At the HSE06 on r2SCAN+rVV10 geometries level, a free-standing (100) film of 6 cation layers cut from antipolar orthorhombic (Pbca) Hf0.5Zr0.5O2 (indexed on a 10.0 × 5.2 × 5.1 Å cell, Hf and Zr in alternate planes, with 2 HCl taken up on each face per 27 Å² cell) (remark: not checked against measurements; sensitive to the arrangement of H) shows an absolute vacuum-level difference between the two surfaces of 0.00 eV. At the LDA on r2SCAN+rVV10 geometries level, a free-standing (112) slab of tetragonal (P42/nmc) HfO$_2$ with 8 cation layers (indexed on a 3.6 × 3.6 × 5.2 Å cell, with 3 HCl taken up on each face per 36 Å² cell) (remark: not checked against measurements; it may have no barrier to the lower form; sensitive to the arrangement of H; only metastable) shows an absolute vacuum-level difference between the two surfaces of 0.16 eV. At the PBEsol on r2SCAN+rVV10 geometries level, an isolated slab with 5 metal-atom layers built from bulk Fm-3m ZrO$_2$ in the (111) orientation (with 2 × (O replaced by NH) on each face per 45 Å² cell) (remark: not checked against measurements; the film left that phase as it relaxed, and what it became depends on the search; sensitive to the arrangement of H) shows an absolute vacuum-level difference between the two surfaces of 0.00 eV. At the r2SCAN+rVV10 level, a free-standing (210) film of 4 cation layers cut from brookite (Pbca) TiO2 (indexed on a 9.2 × 5.4 × 5.1 Å cell, with 4 HF taken up on each face per 73 Å² cell) (remark: not checked against measurements; sensitive to the arrangement of H) shows an absolute vacuum-level difference between the two surfaces of 0.00 eV and a ΔIP vs. bare film (bulk VBM reference, mean of both surfaces) of 0.23 eV.